MnAu2Ag6 (P-1) / PBEsol+DMFT / largest paramagnetic-state d-shell local moment at long times 3.830 Bohr magnetons / largest instantaneous d-electron local moment 3.906 Bohr magnetons
TiMoS$_{2}$Se$_{2}$ (Pm) / PBEsol+DMFT / largest paramagnetic-state d-shell local moment at long times 0.064 Bohr magnetons / largest instantaneous d-electron local moment 1.759 Bohr magnetons
In$_{2}$TeMoO$_{8}$ (Cmmm) / PBEsol+DMFT / largest paramagnetic-state d-shell local moment at long times 0.493 Bohr magnetons / largest instantaneous d-electron local moment 1.607 Bohr magnetons / quasiparticle mass enhancement factor m*/m$_{b}$ 1.464
NiCuIn$_{3}$ (P3m1), neutral In-site vacancy (next to 3 Cu, 6 In and 2 Ni), 30-atom host supercell / PBEsol+DMFT / largest paramagnetic-state d-shell local moment at long times 0.038 Bohr magnetons / largest instantaneous d-electron local moment 0.946 Bohr magnetons
(110) MnIr$_{4}$ surface (I4/m), thickness t = 8.5 Å / PBEsol+DMFT (remark: not the ground state) / largest paramagnetic-state d-shell local moment at long times 3.268 Bohr magnetons / largest instantaneous d-electron local moment 3.513 Bohr magnetons
Co$_{3}$CuAl$_{2}$ (P4mm), neutral Al-site vacancy (next to 4 Al, 9 Co and 1 Cu), 24-atom host supercell / PBEsol+DMFT / largest paramagnetic-state d-shell local moment at long times 0.698 Bohr magnetons / largest instantaneous d-electron local moment 1.538 Bohr magnetons
C49 titanium disilicide / PBEsol+DMFT / largest paramagnetic-state d-shell local moment at long times 0.063 Bohr magnetons / largest instantaneous d-electron local moment 1.633 Bohr magnetons / quasiparticle mass enhancement factor m*/m$_{b}$ 1.097
MgTi$_{2}$Ir$_{2}$Co$_{2}$Al (P$\bar{4}$m2), Zn replacing Al, 1 out of 4 / PBEsol+DMFT / largest paramagnetic-state d-shell local moment at long times 0.422 Bohr magnetons / largest instantaneous d-electron local moment 1.577 Bohr magnetons